First-principles data

Ru$_2$Si [Cm, monoclinic] was studied in r2SCAN, where its electrons per atom (filled shells, Ru 4d) equals 7.3, its band centre from the Fermi level (filled shells, Ru 4d) equals -3.05 eV, its electrons per atom (filled shells, Si 3p) equals 2.6 and its band centre from the Fermi level (filled shells, Si 3p) equals -4.65 eV.
Au$_4$Ga$_3$ [I4/mmm, tetragonal] was studied in r2SCAN, where its nearest neighbours (Au–Ga) equals 2.53 Å.
Within r2SCAN, Ni$_9$PtGe$_2$ [P4/mmm, tetragonal] is found to have a width of hyperbolic range of 0.00 eV and a mean interband ε2 from 800 to 2500 nm of 65.
Within r2SCAN, Ti$_6$PtAu [Pm-3, cubic] (remark: metallic, and in good metals electrons carry most of the heat) is found to have an electronic thermal conductivity by Wiedemann Franz at 300 K of 13 W/(m K), a bulk over shear modulus of 2.07, a longitudinal sound speed of 5.37 km/s, a transverse sound speed of 2.91 km/s, a mean sound speed of 3.25 km/s, a Debye temperature of 382 K and a minimum lattice thermal conductivity of 0.97 W/(m K).
half-Heusler TaPtGa was studied in r2SCAN, where its elastic constant (C11) equals 264 GPa, its elastic constant (C12) equals 159 GPa and its elastic constant (C44) equals 103 GPa.
Y2Rh5CuB2 [P4/mbm] was studied in r2SCAN, where its mean Bader basin volume (Y) equals 12.8 Å³, its mean Bader basin volume (Rh) equals 17.1 Å³, its mean Bader basin volume (Cu) equals 13.0 Å³ and its mean Bader basin volume (B) equals 7.9 Å³.
Within r2SCAN, CrPt$_8$Ga$_2$ [C2/m, monoclinic] is found to have a sizes of spin moments (with spin-orbit coupling, Cr) of 3.13 μB.
Within r²SCAN+rVV10, Rb3Ac2USe6 [C2/m] is found to have an electrons per atom (filled shells, Rb 4p) of 6.0, a band centre from the valence band top (filled shells, Rb 4p) of -12.18 eV, an electrons per atom (filled shells, Ac 6d) of 1.8, an electrons per atom (filled shells, Ac 5f) of 0.4, a band centre from the valence band top (filled shells, Ac 5f) of -2.91 eV and an electrons per atom (filled shells, U 6d) of 1.8.
Within r2SCAN, BaAu$_{10}$Sn [Pmmm, orthorhombic] is found to have a mean interband ε2 from 800 to 2500 nm of 41.
Within r2SCAN, TiFe3C [Pm-3m] is found to have a permittivity at 633 nm (ε1) of 6.7 and a permittivity at 633 nm (ε2) of 24.
C$_{14}$H$_{11}$NO$_2$S [P-1, triclinic] was studied in r²SCAN+rVV10, where its nearest neighbours (C–H) equals 1.08 Å, its nearest neighbours (C–C) equals 1.39 Å, its nearest neighbours (O–S) equals 1.44 Å and its nearest neighbours (C–N) equals 1.48 Å.
Within r2SCAN, YMn4Si2 [Cmmm] is found to have an electrons per atom (filled shells, Y 4d) of 2.3, a band centre from the Fermi level (filled shells, Y 4d) of -2.82 eV, an electrons per atom (filled shells, Mn 3d) of 5.7, a band centre from the Fermi level (filled shells, Mn 3d) of -2.90 eV, an electrons per atom (filled shells, Si 3p) of 3.3 and a band centre from the Fermi level (filled shells, Si 3p) of -3.53 eV.